Simulation summary

## LaSe2 (P21/c), absolute temperature 300 K
r²SCAN+rVV10 results
median free path (heat carriers): 18 nm
median speed (heat carriers): 2.0 km/s
median lifetime (heat carriers): 8.5 ps